Simulation summary

HfPtS4 (P2/m), +1.6% biaxial strain in the (001) plane, other dimensions held; GW (G0W0@LDA); calculated energy gap 1.37 eV
Na2MnCoAs2 (P-4m2); WC (remark: doubtful); calculated energy gap 0.00 eV
PbGe3 (P-4m2); PET-OMat-S (machine-learned potential) (remark: without LO-TO splitting); highest phonon wavenumber at q = 0 (without LO–TO splitting) 231 cm-1
Hf2TiMoSi2 (P2_1/m); DFT-PBE; electronic DOS in a window of about ±0.4 eV centered on the Fermi energy 0.582 states/eV per atom; spin polarization near EF -11.37 %; maximum site-projected spin moment 0.322 μ_B
cubic LaAlO3, biaxially strained by -1% in the (111) plane; DFT-PBEsol; E(ε) − E(0) 3.258 meV/atom; average in-plane stress (tensile positive) -4.931 GPa
zinc-blende GaP (F-43m), ε_biax = +2.4% in the (001) plane, all other strains zero; RPBE+D3; hole eff. mass (directional harmonic avg.) 0.177 m0; E(ε) − E(0) 12.98 meV/atom; average in-plane stress (tensile positive) 3.980 GPa [measured: unstrained GaP (F-43m): hole mass = 0.6 m_e (weighted average)]
La4B2N5 (C2/m), +0.8% uniaxial strain along [100]; CHGNet 0.3.0 (machine-learned potential); volume 15.2 Å3/atom
Sr2NbZrO6 (P4/mmm); DFT-r2SCAN; electronic DOS in a window of about ±0.2 eV centered on the Fermi energy 0.222 states/eV per atom